Computed values

| compound | case | functional | remark | ¹⁷O C_Q [MHz] |
|---|---|---|---|---|
| indium gallium oxide (amorphous, 2 In per 1 Ga) | O atom (bonded to 2 In and 1 Ga; 3.23 Å from the defect) at interstitial H (charge +1; as a hydroxyl; nearest metals In at 2.3 Å, In at 2.5 Å, In at 2.8 Å, In at 2.8 Å and In at 2.8 Å) | LAK on r²SCAN geometries | such values missed their lab check; a learned potential made the glass | 3.40 |
| amorphous In-Ga-Zn-O (In:Ga:Zn = 2:1:3) | O atom (bonded to 2 Ga and 2 Zn; 2.83 Å from the defect) at an O vacancy (charge 0; the missing O was bonded to 1 In, 1 Ga and 1 Zn; nearest metals Ga at 1.7 Å, Zn at 1.7 Å, In at 2.2 Å, In at 3.0 Å and Zn at 3.3 Å) | LAK on r²SCAN geometries | such values missed their lab check; a learned potential made the glass | 1.60 |
| indium gallium oxide (amorphous, 1 In per 2 Ga) | O atom (bonded to 3 Ga; 2.88 Å from the defect) at interstitial H (charge -1; as a hydroxyl; nearest metals Ga at 2.3 Å, Ga at 2.4 Å, Ga at 2.6 Å, Ga at 3.0 Å and In at 3.3 Å) | LAK on r²SCAN geometries | such values missed their lab check; a learned potential made the glass; metals trap two of the electrons, and in HSE06 such forms are almost never as stable as charge +1 | 4.94 |
| amorphous In-Zn oxide (In:Zn = 1:2) | O atom (bonded to 2 In and 2 Zn at 1.94 to 2.41 Å), defect-free, quenched sample 4 | LAK on r²SCAN geometries | such values missed their lab check; a learned potential made the glass | -2.32 |